Within PBEsol+SOC, Te-site Mo (4-fold site) in digallium pentatelluride (Ga2Te5) in #87 (1 in 20) is found to have a net spin moment of the cell of 3.994 μB, a largest spin moment on one atom of 3.061 μB and a largest orbital moment on one atom, in size of 0.003 μB.